DFT results

W2Ga5 (space group P4/mbm), (100) surface, 13.6 Å film by PET-MAD-S 1.6 (machine-learned potential) → surface energy γ 1.7 J/m²
hexagonal SrAlGe (space group P-6m2, #187), (11-20) surface, 10.7 Å film by r2SCAN meta-GGA → surface energy γ 0.9 J/m²
anti-CdI2-type dititanium oxide, (10-10) surface, 10.3 Å film by DFT-LDA (remark: doubtful: it includes the strain energy of another functional's geometry) → surface energy γ 3.0 J/m²
Pd (palladium), (110) surface, 12.5 Å film by DFT (PBEsol) (remark: doubtful: it includes the strain energy of another functional's geometry) → surface energy γ 2.0 J/m²; vs experimental value: Pd (fcc, Fm-3m): mean surface energy = 2.1 J/m²
MgCd2Te3 (space group P3m1), (11-20) surface, 7.0 Å film by PBE+D3(BJ) (remark: doubtful: it includes the strain energy of another functional's geometry) → surface energy γ 0.5 J/m²
orthorhombic Ga3Al2P3As2 (space group Imm2, #44), (100) surface, 3.9 Å film by SevenNet-l3i5 (machine-learned potential) → surface energy γ 0.6 J/m²
M'-yttrium tantalate (space group P2/c, #13), (010) surface, 5.5 Å film by DFT (PBE) → surface energy γ 0.5 J/m²
CsCl-type cesium bromide (space group Pm-3m, #221), (110) surface, 12.0 Å film by DFT (PBEsol) → surface energy γ 0.2 J/m²
FePd (space group R-3m), (11-20) surface, 9.5 Å film by revPBE (remark: doubtful: it includes the strain energy of another functional's geometry) → surface energy γ 1.6 J/m²
trigonal CaZn2As2 (space group P-3m1, #164), (11-20) surface, 8.4 Å film by PBE+D3 (remark: doubtful: it includes the strain energy of another functional's geometry) → surface energy γ 0.9 J/m²
orthorhombic SrI2 (strontium iodide) (space group Pnma, #62), (100) surface, 18.9 Å film by DFT (PBE) → surface energy γ 0.1 J/m²
HfSnS4 (space group P21), (100) surface, 12.4 Å film by RPBE (remark: doubtful: it includes the strain energy of another functional's geometry) → surface energy γ 0.2 J/m²